| formula | space group | system | theory | remark | result |
|---|---|---|---|---|---|
| diamond (C) | - | substitutional Ge paired with substitutional Be, charge -1, spin 1/2, about C3v symmetry, nucleus: C with 4 C at 1.53 to 1.56 Å, 3.77 Å from the atom with the most spin, mean of 3 alike | r²SCAN on HSE06 geometries | in a test radical the isotropic part was over 25% off the all-electron value | ¹³C Fermi contact term a 19.7 MHz; ¹³C anisotropic hyperfine parameter b (A∥ = a + 2b) 3.07 MHz |
| 4H-SiC | P63mc | Ga on Si's site next to interstitial C, 4H polytype, charge 0, spin 1/2, on the quasi-cubic site of Si, about Cs symmetry, nucleus: C with 4 Si at 1.86 to 1.90 Å, 3.02 Å from the atom with the most spin, mean of 2 alike | PBEsol on HSE06 geometries | - | ¹³C Fermi contact term a 10.8 MHz; ¹³C anisotropic hyperfine parameter b (A∥ = a + 2b) 1.91 MHz; N↑ − N↓ in the atom's Voronoi cell 0.018 electrons |